We ran rVV10 on AgTi5 (P-6m2) and found that its density of electronic states g(E) within roughly 0.2 eV on either side of the Fermi level is 1.113 states/eV per atom.
When CaCuAl (P-62m) is calculated with r2SCAN+SOC, the heat of formation is -0.25 eV/atom.
We ran r²SCAN on Si4C3Ge (I-42m) and found that its cell volume per atom is 12.5 Å^3/atom.
We ran PBEsol on the sodium silver antimonide Na₃Ag₃Sb₂ (R3̄m) (+2% uniaxial deformation along [0001], cell otherwise fixed) (remark: without LO-TO splitting) and found that its highest phonon wavenumber at q = 0 (without LO–TO splitting) is 220 cm^-1.
We ran PBEsol on the potassium yttrium bismuth sulfide K₂YBiS₄ (P2/m) and found that its modulus of rigidity (Hill average) is 27.05 GPa, its E_VRH is 67.45 GPa, its ν (Hill average) is 0.247, its longitudinal acoustic velocity (polycrystalline average) is 4.455 km/s and its polycrystalline shear wave velocity is 2.583 km/s.
When HfSiO4 (P63mc) (on the lattice of TiSiO4) is calculated with LDA, the theoretical E_g is 4.82 eV. In experiments on unstrained HfSiO4 (amorphous), the band gap is 6.0 eV.
When MnGa₄ intermetallic (Im3̄m) is calculated with TPSS (remark: doubtful: it includes the strain energy of another functional's geometry), the heat of formation is -0.19 eV/atom.
When CoRh4Al5 (P4/m) is calculated with mBEEF, the density of electronic states g(E) within roughly 0.2 eV on either side of the Fermi level is 0.279 states/eV per atom.